First-principles data

amorphous InGaZnO4, O atom (bonded to 2 Ga and 1 Zn; 2.32 Å from the defect) at interstitial H (charge +1; as a hydroxyl; nearest metals Ga at 2.4 Å, Ga at 2.5 Å, Zn at 2.7 Å, Ga at 3.0 Å and Ga at 3.1 Å)
functional: HSE06 on r²SCAN geometries
remark: such values missed their lab check; a learned potential made the glass
NQCC C_Q for ¹⁷O: 5.84 MHz

free-standing (0001)-cut membrane of corundum-structured Al2O3 (R-3c) comprising 8 cationic layers, 1 adsorbed HF per face per 20 Å² surface unit cell, indices based on a 4.8 × 4.8 × 13.0 Å unit cell
functional: r²SCAN+rVV10
remark: the same calculation in HSE06 missed its lab check; sensitive to the arrangement of H; the k-mesh can miss a band edge
bulk-referenced ionization potential (average of the two surfaces): 9.75 eV

isolated neutral B–B atom pair, b = 0 trajectory on the lowest electronic state found, as a function of relative translational energy
functional: scalar-relativistic PBE0
remark: not checked against measurements
apsis of the collision at 1 eV: 1.144 angstrom
apsis of the collision at 3 eV: 1.088 angstrom
apsis of the collision at 10 eV: 0.956 angstrom
apsis of the collision at 30 eV: 0.730 angstrom
apsis of the collision at 100 eV: 0.4661 angstrom
apsis of the collision at 300 eV: 0.2988 angstrom

Mo adatom on monolayer 1H-MoS2 (free-standing, one S vacancy in the upper face) under 4% biaxial tension
functional: RPBE on r²SCAN+rVV10 geometries
remark: the same calculation in r2SCAN+rVV10 missed its lab check
adsorption energy at the most stable site, relative to the isolated atom (positive = bound): 3.69 eV
relative energy of the deepest site (zero: adatom on pristine sheet): -2.59 eV

Al3Sc (Pm-3m), Al vacancy at the antiphase boundary on (111), with a shift of 1/2[1-10]
functional: RPBE on rescaled r²SCAN geometries (VASP)
remark: not checked against measurements
E_seg at the site nearest the fault plane, negative for binding: 0.293 eV
segregation energy at the lowest-energy site near the fault (negative = bound): -0.233 eV

Mg at the symmetric [1-100] tilt grain boundary with (11-21) boundary plane in hcp Ru, substituted for the most compressed Ru atom, one solute atom per 0.84 nm² of grain boundary
functional: r²SCAN
remark: this method missed its lab check
energy of the segregated solute minus that of the solute on a substitutional site in bulk Ru: -0.26 eV

alpha-quartz SiO2 (P3221, No. 154), point defect C_Si, spin magnetic moments of 1 and 0 μB in charge states +1 and 0, respectively
functional: DD-r²SCAN
remark: such values missed their lab check
vertical emission energy for radiative capture of an electron by the defect in charge state +1: 4.83 eV
vertical defect-to-conduction-band transition energy, initial charge 0: 10.46 eV
vertical optical emission energy, defect to valence band, charge 0 before capture: 0.12 eV
E_opt (vertical), hole photoionization to the valence band from charge +1: 5.75 eV

AlNi (Pm-3m, No. 221), [100] tensile test at a constant confining pressure of 8 GPa, other stresses relaxed, stress and strain measured from the hydrostatically compressed state
functional: r²SCAN
minimum eigenvalue of the acoustic tensor at 35% tensile strain: 9.4 GPa
minimum eigenvalue of the acoustic tensor at 37.5% tensile strain: -1.3 GPa

m-phase HfO2 (P21/c) with a tellurium content of 6.25% of all cations, relaxed lattice parameters and positions (zero stress), one Hf30Te2O64 SQS, no configurational averaging
functional: r²SCAN+rVV10
direction-averaged clamped-strain static permittivity: 18.4
minimum principal value of the static relative permittivity tensor at fixed strain: 15.6
ε2^S (static, ε1^S ≤ ε2^S ≤ ε3^S, principal values): 19.4
greatest principal value of the static relative permittivity tensor at zero strain change: 20.1

Ge adatom defect in free-standing monolayer WSe2 (2H phase)
functional: r²SCAN+rVV10
preferred charge state when the Fermi level lies at the middle of the band gap: 0.00 e

H elimination from the CH3CH(CH2)CH3 ligand of Ru(CH3CH(CH2)CH3)Cl(CO)3* to give Ru(CH3C(CH2)CH3)Cl(CO)3* and H* on Al-terminated RuAl(100)
functional: RPBE//rev-vdW-DF2
remark: the barrier may be too low, as DFT didn't follow the whole path; a much lower path may exist; no saddle was found on the path
barrier along the proposed path, relative to the adsorbed reactant: 1.39 eV

V_O + S near the interface of a-Al2O3 on a-InGaZnO4, depth in a-Al2O3 = 5.1 Å, relative to interface 1
functional: TASK
remark: one site in one model; a metastable level in HSE06; includes a wider rearrangement of the stack; the same calculation in HSE06 missed its lab check
trap energy ET − EV for the +4/+3 transition, with respect to the a-InGaZnO4 valence band: 1.46 eV

bare Cu(111), reaction RuO4 → RuO3* + O* at a full inhibitor layer of acetylacetone (enol) (bound by Hacac → C5H7O2* + ½ H2; 2.7 per nm²), less one molecule per cell,, 1.48 nm² cell, gas at 10 Pa
functional: transition-state theory on rev-vdW-DF2//r²SCAN+rVV10
remark: not checked against measurements; with estimated vibrations
Arrhenius activation energy referenced to the adsorbed state at 250 °C: 0.71 eV
log10 of the rate constant from the adsorbed state in s⁻¹ at 250 °C: 6.3
log10 kr (reverse reaction, kr in s⁻¹) at 250 °C: 11.8
log10(forward TOF / s⁻¹) at 250 °C, without the back reaction: 4.2

homogeneous gas reaction CrO2Cl2 + H → CrO2Cl + HCl (abstraction by H)
functional: CCSD(T)//ωB97X-D3(BJ)
remark: the same calculation in ωB97M-V missed its lab check on activation energies; its basis overbinds saddles with such heavy atoms, so the barrier is probably too low
enthalpy of activation at 298 K (doublet pathway, from separated reactants): 26.0 kJ/mol

gas-phase dissociative electron attachment e⁻ + cyclohexene → C6H9⁻ (SMILES [CH]1C=CCCC1) + H
functional: r²SCAN-D4//ωB97X-D3(BJ)
remark: not checked against measurements
thermochemical threshold at 0 K: 3.19 eV

amorphous Ga-Zn oxide (Ga:Zn = 2:1), O atom (neighbours Ga at 1.82 Å (which has 4 O), Ga at 1.86 Å (3 O), Zn at 2.00 Å (4 O); 2.72 Å from the defect) at an O vacancy (charge +1; the missing O was bonded to 2 Ga and 1 Zn; nearest metals Ga at 1.9 Å, Zn at 2.3 Å, Ga at 2.4 Å, Ga at 2.9 Å and Ga at 3.3 Å)
functional: LAK on r²SCAN geometries
remark: not checked against measurements; a learned potential made the glass; this form is never the stable one in HSE06
isotropic component of the ¹⁷O hyperfine tensor: -76.0 MHz
principal ¹⁷O HFCC (smallest in magnitude): -63.0 MHz
principal ¹⁷O HFCC (middle in magnitude): -63.0 MHz
¹⁷O hyperfine principal value (largest in magnitude): -101 MHz

AgYSi (P-62m, No. 189), at the r2SCAN equilibrium geometry
functional: PBEsol + Boltzmann transport with a constant relaxation time
remark: the same calculation in r2SCAN missed its lab check on Hall coefficients for a constant mean free path; so anisotropic that a polycrystal's value can lie far from the mean
ordinary Hall coefficient R0 at 295 K in a weak field parallel to a (negative for electron-like carriers): -38.2 ×10⁻¹⁰ m³/C
low-field ordinary RH (295 K, H ∥ c): 57.4 ×10⁻¹⁰ m³/C
ordinary RH at 295 K (low-field limit, directional average, negative if electron-like): -6.37 ×10⁻¹⁰ m³/C

an isolated pair of neutral Cr and Kr atoms, lowest electronic state found
functional: scalar-relativistic r²SCAN
excitation energy from the lowest to the next electron configuration found at 0.25 Å: 0.03 eV
excitation energy from the lowest to the next electron configuration found at 0.3 Å: 0.06 eV
excitation energy from the lowest to the next electron configuration found at 0.35 Å: 0.01 eV
excitation energy from the lowest to the next electron configuration found at 0.4 Å: 0.45 eV
excitation energy from the lowest to the next electron configuration found at 0.45 Å: 0.02 eV
excitation energy from the lowest to the next electron configuration found at 0.5 Å: 0.53 eV

cyclo[CH2CH2CH2CHCH] adsorbed on Si-terminated MnP-type RhSi(011) (axes b < a < c)
functional: rev-vdW-DF2
adsorption-induced change in zero-point energy: 0.03 eV
q_Bader(ads): -1.14 e
work-function difference between the surface with and without the adsorbate, one adsorbate per 1.58 nm²: -0.23 eV
largest harmonic frequency of the adsorbed species: 2982 cm-1

Al (Fm-3m, No. 225), pair of oxygen interstitials, supercell of 108 sites, d(O–O) = 3.35 Å, no host neighbors in common, CN(O–Al) = 4 each
functional: RPBE on rescaled r²SCAN geometries
remark: not checked against measurements; takes r2SCAN's k-mesh correction, which is too large for this functional; may not be converged with the k-mesh
E_bind (> 0 attractive, < 0 repulsive): 0.045 eV

gas-phase fragmentation [Pt(PF3)]⁻ → [PF3]⁻ + Pt
functional: ωB97M-V//ωB97X-D3(BJ)
remark: not checked against measurements; unsure, as CCSD(T) disagrees; includes a large, rough spin-orbit shift; a ground state's spin is unsure
energy of dissociation at 0 K: 4.18 eV

gas-phase ion-pair formation e⁻ + Ru(acac)(cod) → Ru(cod)⁺ + acac⁻ + e⁻, acac: acetylacetonato, cod: 1,5-cyclooctadiene
functional: ωB97M-V//ωB97X-D3(BJ)
remark: not checked against measurements
thermochemical threshold at 0 K: 7.62 eV

wurtzite GaN (P63mc, No. 186), point defect As_N, neutral charge state, isotropic average
functional: r²SCAN + T-matrix and Boltzmann transport
remark: this method missed its lab check
κph (T = 300 K, n_def = 1 × 10¹⁷ cm⁻³): 240 W/mK
κph (T = 300 K, n_def = 1 × 10¹⁸ cm⁻³): 236 W/mK
phonon thermal conductivity at 300 K and a defect density of 1 × 10¹⁹ cm⁻³: 209 W/mK
phononic thermal conductivity at 300 K with 1 × 10²⁰ defects per cubic centimeter: 126 W/mK
kL (300 K, defect conc. 1e21 cm⁻³): 49.5 W/mK

MnI(CO)2⁺ formation via neutral loss of CO from MnI(CO)3⁺ in the gas phase
functional: ωB97M-V//ωB97X-D3(BJ)
remark: not checked against measurements; far from the other functionals
energy of dissociation at 0 K: 0.72 eV

amorphous In-Ga-Zn oxide (In:Ga:Zn = 2:1:3), O atom (bonded to 2 In and 2 Zn at 1.92 to 2.48 Å), defect-free, quenched sample 2
functional: HSE06 on r²SCAN geometries
remark: such values missed their lab check; a learned potential made the glass
NQCC C_Q for ¹⁷O: 3.64 MHz

AlAs (F-43m, No. 216), slip by 1/2[1-10] on the (111) plane, shuffle set, 3% compressive strain normal to the slip plane, including work against the constant normal stress
functional: LDA on r²SCAN geometries
remark: not checked against measurements
unstable stacking fault energy γ_usf with relaxation only normal to the slip plane: 1044 mJ/m²

amorphous indium gallium zinc oxide with an atomic ratio of In:Ga:Zn = 1:2:1, Ga atom (bonded to 5 O; 2.95 Å from the defect) at interstitial H (charge -1; as a hydroxyl; nearest metals Ga at 2.4 Å, In at 2.5 Å, Ga at 2.8 Å, Ga at 2.9 Å and In at 3.0 Å)
functional: r²SCAN
remark: not checked against measurements; a learned potential made the glass; it may ionize in a larger cell; metals trap two of the electrons, and in HSE06 such forms are almost never as stable as charge +1; includes a lasting rearrangement of the glass; without the cell's charged background, about 0.2 eV higher per unit of positive charge; with the core hole its sign may differ
Ga 1s XPS binding energy shift (initial-state approximation) referenced to the mean of all Ga sites in the defect-free film: -0.07 eV
initial-state Ga 1s core-level shift (CLS) from the same atom's binding energy in the pristine structure: 0.19 eV

fragmentation of surface-bound RhCl(CO)2 into surface-bound RhCl(CO) and CO on the (111) face of rhodium initially covered by 7.9 CO/nm², 1.01 nm² of surface per periodic cell
functional: rev-vdW-DF2
remark: this method missed its lab check on clean surfaces' barriers; any barrier to entering the layer is left out
transition-state energy relative to the gas-phase reactant: -1.91 eV

reaction HMe-amd* → Me-amd* + H* on Ni(111), HMe-amd: N,N'-dimethylacetamidine, Me-amd: N,N'-dimethylacetamidinate
functional: RPBE//rev-vdW-DF2
transition-state energy relative to the gas-phase reactant: 0.46 eV

bare Pt(111) surface, one impact of a neutral 6.8 eV Xe atom, incident at 30° from the normal, on a line that passes 0.41 Å from Pt at the top and 0.81 Å from Pt 2.3 Å below the top, slab at 0 K, depths below the host's highest atom, negative above it
functional: r²SCAN molecular dynamics
remark: one trajectory, not a mean
change in potential energy ΔU at t = 1.3 fs: -0.06 eV
change in potential energy ΔU at t = 24 fs: -0.10 eV
change in potential energy ΔU at t = 44.4 fs: -0.09 eV
change in potential energy ΔU at t = 65 fs: 0.18 eV
change in potential energy ΔU at t = 86.5 fs: 1.85 eV
change in potential energy ΔU at t = 101.9 fs: 4.33 eV

otherwise H-covered Si(001)-2×1, reaction NH3(g) → NH2* + H* (dissociative adsorption) at the two atoms of one dimer (bare Ge and bare Ge), 2.36 nm² cell
functional: transition-state theory on ωB97M-V//r²SCAN+rVV10
remark: r2SCAN+rVV10 missed its lab check on barriers
common logarithm of the barrier-crossing frequency per free site, in s⁻¹, from the gas at 1 Torr and 400 °C: 1.3
common logarithm of the barrier-crossing frequency per free site, in s⁻¹, from the gas at 1 Torr and 600 °C: 1.5
common logarithm of the barrier-crossing frequency per free site, in s⁻¹, from the gas at 1 Torr and 800 °C: 1.8
common logarithm of the barrier-crossing frequency per free site, in s⁻¹, from the gas at 1 Torr and 1000 °C: 2.0
log10 k (s⁻¹) for barrier crossing from the adsorbed state, 400 °C: 2.7
log10 k (s⁻¹) for barrier crossing from the adsorbed state, 600 °C: 4.9

(2×1)-reconstructed Si(100) carrying one F on every dimer atom, etch step (*Si)2GeF2 → the surface without it + GeF2(g) (GeF2 leaving; once the site has reacted with 1 F2; Ge in place of the reacting Si atom), simulation cell with a 1.18 nm² cross-section parallel to the surface
functional: rev-vdW-DF2//r²SCAN+rVV10
remark: not checked against measurements
reaction energy with the products still adsorbed: 1.32 eV